Calculated properties

amorphous SiO2 on amorphous InGaZnO4, In atom (bonded to 5 O at 2.09 to 2.17 Å and 1 F at 2.21 Å; bonded to the added F; 4.4 Å into the amorphous InGaZnO4 from the interface) at an O vacancy with added H and F (charge +2; 2.9 Å into the amorphous InGaZnO4 from the interface) in a stack by HSE06 (remark: one small model of the interface; includes a wider rearrangement of the stack) => IAO-derived net atomic charge q(In) in the ground state 1.24 e